DFT results

Formula, Space group, System, Functional, Remark, Result
reaction Mo(CH2CHCH2)Cp(CO)2* → Mo(CH2CHCH)Cp(CO)2* + H* on Mo(110) precovered with 9.1 CO per nm², -, in-plane cell area 1.75 nm², harmonic transition-state theory on rev-vdW-DF2, "this method missed its lab check on clean surfaces' barriers; any barrier to entering the layer is left out; may be too fast, as any rise to the separated fragments isn't counted", "log10 of the reaction probability per collision from the gas (300 °C, if the layer doesn't block it) 0.0"
otherwise clean GaAs(110), -, "reaction H* + H* → H2(g) (recombinative desorption) at two bonded surface atoms (Ga-H and Bi-H), 1.35 nm² cell", r2SCAN+rVV10, -, Bader charge of the reacting Bi atom at the transition state -0.08 e; Bader charge of the reacting Ga atom at the transition state 0.73 e
SiHCl3 adsorbed on the Ru/Si-terminated (110) facet of RuSi with CsCl-type structure at an O precoverage of 12.3 per nm², -, in-plane cell area 0.97 nm², optB88-vdW//rev-vdW-DF2, the same calculation in rev-vdW-DF2 missed its lab check on clean surfaces; the surface itself rearranges; the layer rearranges into a lower form than its reference; the layer has a lower arrangement that the search missed; the search may have missed a lower arrangement of the layer; may include a further rebuilding of the surface, adsorption energy (negative if bound) -0.57 eV
bixbyite In2O3, Ia-3, "interstitial F, net spin 1 μB at charge 0 and 0 μB at charge -1", HSE, -, transition level above valence band (0/-1) 0.99 eV; transition level below conduction band (0/-1) 1.61 eV
the gas-phase protolysis Si(CH3)3(N(CH3)2) + CH3C(O)OH → Si(CH3)2(N(CH3)2)(OC(CH3)(O)) + CH4, -, -, PBE0-D3(BJ)//ωB97X-D3(BJ), the same calculation in ωB97M-V missed its lab check on activation energies, "activation enthalpy at 298 K (from separated reactants, singlet path) 142.2 kJ/mol"
InGaZnO4 with an amorphous structure, -, "one Ar atom, at the migration bottleneck of one glass model, centred 0.75 Å from the nearest atom before gas insertion, tightest contact 2.70 Å from guest Ar to host In", PBE0-D3(BJ) on r2SCAN+rVV10 geometries, not checked against measurements; a learned potential made the glass; bonds of the glass change; the gas only turns or shifts at the saddle; a lower path may be missing, "barrier to permeation (highest point of the easiest path through the glass, relative to the free gas) 4.67 eV; barrier to diffusion (highest point of the easiest path through the glass, relative to the lowest site) 2.97 eV"
H-terminated Ge(100)-(2×1) (one H per dimer atom), -, "Xe atom (no bond to the surface) of reacted XeF2 (split into Xe (with no bond to the surface) and 2 × F (on Ge)), adsorbed at an areal density of 0.78/nm²", r2SCAN ΔSCF on r2SCAN+rVV10 geometries, not checked against measurements; other products may be lower, core-level Xe 3d5/2 binding-energy shift (relative to Xe bonded to 2 F in gaseous XeF2) -4.57 eV; initial-state part of the Xe 3d5/2 shift (relative to Xe bonded to 2 F in gaseous XeF2) -3.24 eV; final-state (screening) part of the Xe 3d5/2 shift (relative to Xe bonded to 2 F in gaseous XeF2) -1.33 eV
gold at the coincidence-lattice interface of copper (111) with the oxygen-terminated (0001) face of α-quartz SiO2, -, "one solute atom per 0.66 nm², with SiO2 strained 2.8% and 2.8% to fit a 4:1 surface-cell match at 0° rotation", RPBE, "not checked against measurements; an idealized interface, with no sites tried inside the SiO2", segregation energy from a substitutional site in bulk Cu (negative if bound) (most stable site) -0.15 eV
"magnesium-doped o-Hf0.75Zr0.25O2 (Pbcn), dopant content 3.12% of cation sites, compensating oxygen-vacancy content 1.56% of oxygen sites", -, "cell and ions relaxed to zero stress, single Hf23Zr8MgO63 SQS cell", r2SCAN+rVV10, -, volume per cation site 36.39 Å³
reaction Co(acac)2* → Co(acac)* + acac* on Si-terminated CoSi2(111) precovered with 4.7 I per nm², -, "1.49 nm² cell, acac: acetylacetonate", RPBE//rev-vdW-DF2, getting through the layer probably has a higher barrier; it binds differently on the clean surface, "energy of the transition state less that on the clean surface, both relative to the gas 0.91 eV"
Al2Pt, Fm-3m, "point defect Au_Pt, chemical potentials bounded by the elemental phases or spontaneous vacancy formation, competing compounds not considered", optB86b-vdW on r2SCAN geometries, not checked against measurements, "solution energy (Pt-rich, Au from bulk Au) 1.25 eV; solution energy (Al-rich, Au from bulk Au) -1.40 eV"
aqueous cleavage of the Si-O bond in Si(OH)3-OH by H2O with help from HF, -, "3 additional explicit water molecules, 1 M etchant, associative mechanism", ωB97M-V/SMD//B3LYP-D4, this method missed its lab check, electronic energy of the third intermediate relative to the separated reactants (adduct) -9.0 kJ/mol; electronic energy of the fourth transition state relative to the separated reactants (Si-O breaks and H transfer) -5.9 kJ/mol; electronic energy of the product complex relative to the separated reactants -44.2 kJ/mol
Co adatom on pseudomorphic 2 ML Mo/Ru(0001), -, -, transition-state theory on r2SCAN+rVV10, not checked against measurements; functionals disagree on its spin; the added element's arrangement is assumed, rate per path of hopping in the second easiest direction (25 °C) 1.2e+06 s⁻¹; rate per path of hopping in the second easiest direction (100 °C) 2.2e+07 s⁻¹; rate per path of hopping in the second easiest direction (250 °C) 6e+08 s⁻¹; rate per path of hopping in the second easiest direction (400 °C) 3.8e+09 s⁻¹
subsurface interstitial Si under the Cu(100) surface, -, "1.7 Si atoms/nm², most stable site 2.15 to 4.3 Å deep", rev-vdW-DF2, "this method missed its lab check on pure metals; metastable, as a structure with a displaced host atom lies over 1 eV lower", "absorption energy (Si taken from solid Si, negative if exothermic) 2.49 eV; energy relative to Si on the surface 2.46 eV"
"lutetium-doped HfO2 in the polar Pca2_1 phase, Lu on 6.25% of cation sites with compensating V_O on 1.56% of O sites", -, "film orientation (111), biaxial strain 0%, alloy model: one Hf30Lu2O63 SQS, domain state: single, tensor axes: 1 = long axis, 3 = P direction from the fluorite reference", r2SCAN+rVV10, not checked against measurements, elastic constant C44 92 GPa; elastic constant C55 89 GPa; elastic constant C66 127 GPa
shorted metal-ferroelectric-metal structure of Pca2_1 ZrO2(001) with Mo(110) as top and bottom electrodes, -, "8 cation planes thick, bcc Mo strained to fit the film, abrupt single-domain model, polarization counted from cubic fluorite, with 1/2 O added for each outermost cation at its top interface", TASK on r2SCAN+rVV10 geometries, "not checked against measurements; such voltages were far off in lab checks, mostly with the wrong sign", "built-in voltage (top electron barrier minus bottom, at zero displacement field) -0.11 V"
molybdenite (MoS2), P6_3/mmc, "V_S-C_S complex, 2H polytype, at the measured lattice, charge -1, Cs but nearly C3v symmetry, atom: the defect's C, with 3 Mo as neighbours", r²SCAN, -, "single-atom (Einstein) wavenumber (stiffest axis, with all other atoms held) 709 cm-1; single-atom (Einstein) wavenumber (middle axis, with all other atoms held) 696 cm-1; single-atom (Einstein) wavenumber (softest axis, with all other atoms held) 478 cm-1"
anatase TiO2 co-doped with 1 Er and 1 Ta on Ti sites per 16 formula units, -, "lowest in energy of the arrangements tried, relaxed to σ_ij = 0, P1 space group, ideal anatase frame with a ≤ b, one domain, fixed-strain response at 0 K", r2SCAN+rVV10 with PBEsol's Born charges and ε∞, "this method missed its lab check; the cell is polar, so this may be a frozen ferroelectric's response", lowest principal static permittivity 26.5; middle principal static permittivity 55.4; highest principal static permittivity 63.1
gas-phase reaction GeHI3 + HI → GeI4 + H2, -, -, ωB97X-D3(BJ), -, reaction entropy at 298 K and 1 bar -44.3 J/(mol K); zero-point contribution to the reaction enthalpy -7.0 kJ/mol
Nb, Im-3m, "in shear on (112) along [11-1], other stresses relaxed", GGA-PBEsol, not checked against measurements; in r2SCAN an instability sets in before the peak, engineering shear strain at the peak stress 42 %
sodium-doped ZnTe (F-43m) with a dopant concentration of 2.8×10²⁰ atoms/cm³ (1.56% of the zinc replaced), -, "without spin-orbit coupling, r2SCAN+rVV10 cell size and shape kept as before doping, periodically spaced neutral dopants", r²SCAN, the same calculation in HSE06 missed its lab check, theoretical change in the band gap (undoped host with as many holes in jellium) 0.005 eV; rise of the absorption edge (undoped host with as many holes in jellium) 0.203 eV; optical effective mass (undoped host with as many holes in jellium) 0.510 m_e; unscreened plasma energy (undoped host with as many holes in jellium) 0.867 eV
monoclinic ZrO2, P21/c, "Ge on Zr's site next to Sc on Zr's site, charge 0, spin 1/2, about C1 symmetry, nucleus: Ge with 6 O at 1.86 to 2.02 Å, part of the defect, 1.86 Å from the atom with the most spin", HSE, "a lower, rearranged state exists", quadrupole coupling eQVzz/h of ⁷³Ge 6.46 MHz; field-gradient asymmetry η 0.54; net spin on the atom (in its Voronoi cell) -0.006 electrons; net s spin on the atom (in its PAW sphere) -0.003 electrons; net p spin on the atom (in its PAW sphere) -0.006 electrons
AlN, -, "S_N-Hf_Al complex, charge 0, spin 1, about C3v symmetry, nucleus: Al with 4 N at 1.86 to 1.96 Å, 2.78 Å from the atom with the most spin, mean of 3 alike", PBEsol on HSE06 geometries, the isotropic part lacks core polarization, isotropic ²⁷Al hyperfine coupling a 8.14 MHz; axial ²⁷Al hyperfine coupling b (A∥ = a + 2b) 0.49 MHz
TiZrPb2O6, R3m, "point defect Gd_Pb, Wyckoff 3a site, 9-fold coordinated by O, mean neighbour distance 2.77 Å", DD-RSH-CAM, this charge state isn't settled, "distance from the Gd atom to its nearest neighbour, O (charge +1) 2.37 Å; displacement of the Gd atom from the lattice site (charge +1) 0.02 Å; distance from the Gd atom to its nearest neighbour, O (charge 0) 2.31 Å; displacement of the Gd atom from the lattice site (charge 0) 0.07 Å"
"amorphous multicomponent oxide with In, Ga and Zn cations in a mole ratio of 4:1:1", -, "In atom (bonded to 6 O at 2.12 to 2.28 Å) (the higher in coupling of 2 such), pristine, quenched model 6", r2SCAN with semicore states, "such values missed their lab check, which had only other elements; a learned potential made the glass", quadrupole coupling C_Q of ¹¹⁵In 180 MHz
reaction Ni(iPr-dad)2* → Ni(iPr-dad)* + iPr-dad* on Al/Ni-terminated NiAl(110) precovered with 1.8 CH3CH(CH2)CH3 per nm², -, "1.64 nm² cell, iPr-dad: 1,4-diisopropyl-1,4-diazabutadiene", harmonic transition-state theory on r2SCAN+rVV10//rev-vdW-DF2, "the same calculation in rev-vdW-DF2 missed its lab check on clean surfaces' barriers; DFT didn't follow the whole path; may be too fast, as any rise to the separated fragments isn't counted", log10 of the forward rate constant in s⁻¹ (200 °C) 4.6; log10 of the forward rate constant in s⁻¹ (300 °C) 5.6; log10 of the forward rate constant in s⁻¹ (400 °C) 6.4
near-interface V_O in a HfO2/SiO2/Si(110) heterostructure, -, "0.1 Å into the amorphous HfO2 from interface 2, the first interface of SiO2 with HfO2, total charge +1, reaction: H in the O vacancy → the vacancy + H on a nearby anion", r²SCAN, one path at one site in one model; an end point may not be fully relaxed; not checked against measurements, forward barrier 3.48 eV
Si2N2O, Cmc21, "Cr migration by the interstitial mechanism, path: the lowest for long-range travel along one line, charge +1", HSE, the supercell may bias an open shell's anisotropy; not checked against measurements, lowest principal value of the saddle's elastic dipole less the ground state's orientation average (positive if it expands the crystal) 2.5 eV; middle principal value of the saddle's elastic dipole less the ground state's orientation average (positive if it expands the crystal) 2.7 eV; highest principal value of the saddle's elastic dipole less the ground state's orientation average (positive if it expands the crystal) 8.7 eV
alpha-Al2O3, R-3c, "Si_Al-La_Al complex, charge -1, atom: Al with 6 O at 2.00 to 2.04 Å and 1 Si at 2.30 Å, 2.3 Å from the defect", PBEsol ΔSCF on r2SCAN geometries, "such values missed their lab check, which had only other elements", core-level Al 2p binding-energy shift (relative to the perfect crystal) -0.88 eV
a-HfO2 on a-InGaZnO4, -, O atom (bonded to 2 Ga at 1.91 to 2.02 Å and 2 In at 2.17 to 2.48 Å; 4.4 Å from the defect's centre; 4.4 Å into the amorphous InGaZnO4 from the interface) at an O vacancy (charge +2; 0.9 Å into the amorphous InGaZnO4 from the interface) in a stack, r2SCAN ΔSCF on HSE06 geometries, atoms' shifts narrowly missed their lab check; one small model of the interface; includes a wider rearrangement of the stack, core-level O 1s binding-energy shift (relative to the same atom without the defect) 1.09 eV
clean W(110) surface, -, "band of the C-C stretch of CH bonded to two C and W (the 2nd highest in wavenumber of 3 such; one mode per cell) at the reacting site after the step aniline → NHPh* + H* (aniline dissociates at a bond to H), in-plane cell area of 1.1 nm²", r2SCAN+rVV10, not checked against measurements; the product may have lower forms, "infrared intensity (per cell, field normal to the surface) 0.0 km/mol"
Σ5 [001]-axis symmetric tilt grain boundary with (310) boundary plane in fcc Ir, -, "44-site bicrystal supercell, smallest width 3.9 Å, 14 Å between boundaries, stretched along the boundary normal at 0 K with lateral dimensions fixed, 450 eV energy cutoff", r²SCAN, not checked against measurements; usually a few % past an instability, ideal tensile strength (the highest normal stress) 35.2 GPa